Computed values

| Crystal | Symmetry | Case | Method | Result |
|---|---|---|---|---|
| intermetallic Ru₂Cu₇Al₃ | I4̄m2 | (001) biaxial strain, ε = +1% | r²SCAN | near-Fermi-level density of states (DOS, window half-width ≈ 0.4 eV) 0.382 states/eV per atom; spin polarisation in the vicinity of the Fermi level -11.44 %; maximum spin magnetic moment on a single atom 0.686 μB; E_strain 0.539 meV atom⁻¹; direction-averaged in-plane stress σip (positive for tension) 0.763 GPa |
| platinum vanadium selenide PtV₂Se₆ | C2/m | NM calculation | r2SCAN+D3(BJ) | near-Fermi-level density of states (DOS, window half-width ≈ 0.4 eV) 0.575 states/eV per atom; relative energy vs. FM start 208.3 meV per V atom |
| calcium chromium phosphide Ca₂CrP₃ | P1̄ | - | SCAN+rVV10 | near-Fermi-level density of states (DOS, window half-width ≈ 0.4 eV) 0.384 states/eV per atom |
| barium ruthenium oxide Ba₂Ru₃O₈ | C2/m | (001) biaxial strain, ε = -3.6% | MGGAC | near-Fermi-level density of states (DOS, window half-width ≈ 0.4 eV) 0.561 states/eV per atom |